When Ge2P2Se6 (R-3) is calculated with HSE06+D3, the ΔEf is -0.16 eV per atom.

When BaCd4Al12Se9S12 (Fmm2) is calculated with r²SCAN+rVV10, the bulk modulus B0 is 34 GPa.

We ran r²SCAN on Na2Ti6C3O6 (C2/m) and found that its crystallographic density Dx is 4.11 g/cm3, its energy relative to competing phases is 20 meV atom⁻¹, its cohesion energy is 6.37 eV per atom and its electronic DOS g(EF) is 0.22 per eV per atom.

When Li4TiO4 (Cmcm) is calculated with r²SCAN, the EST(h⁺) is 0.68 eV, the STH level depth is 1.72 eV and the O-site self-trapped hole (STH) level above the valence band edge is 1.72 eV.

We ran r²SCAN, against HSE06's band edges on a potassium interstitial defect (K_i) in Ga3Al5O12 (R3c) and found that its defect donor level below the conduction band edge is 0.91 eV and its deepest defect energy level (above the VBM or below the CBM, whichever is closer) is 0.91 eV.

When a hydrogen interstitial defect (H_i) in PbMg15Te16 (P-4m2) is calculated with r²SCAN, against HSE06's band edges, the defect donor level below the conduction band edge is 1.56 eV, the acceptor energy level EA measured from the top of the valence band is 0.35 eV, the deepest defect energy level (above the VBM or below the CBM, whichever is closer) is 0.35 eV and the H⁺ interstitial formation energy at the valence band edge is 1.44 eV.

We ran HSE06 on Sr4PtO6 (R-3c) and found that its calculated direct band gap is 3.96 eV and its calculated Eg (with SOC) is 3.93 eV.

When Ca2Ag3SbO6 (C2/m) is calculated with HSE06, the calculated bandgap is 2.56 eV.

When LaInN2 (R-3m) is calculated with HSE06, the calculated bandgap is 1.94 eV.

We ran r²SCAN on SnV2O7 (P21) and found that its calculated bandgap is 3.32 eV.

We ran r²SCAN on SrLa7GaAl7O24 (10-10) (R3) and found that its surface energy γ is 1.54 J m⁻².

We ran r²SCAN on HgIn15O24 (P-1) (remark: the magnetic order is undecided) and found that its magnetic moment is 0.03 μB/atom.